First-principles data

| compound | space group | system | theory | average electron effective mass [mₑ] |
|---|---|---|---|---|
| tetragonal CdHgS2 | I-42d | - | HSE06 with spin-orbit coupling where it matters, over all directions | 0.13 |
| TeO3 | P6322 | - | HSE06 with spin-orbit coupling where it matters, over all directions | 0.26 |
| orthorhombic In3CdGeN5 | C2221 | carriers: electrons | HSE06 with spin-orbit coupling where it matters, over all directions | 0.11 |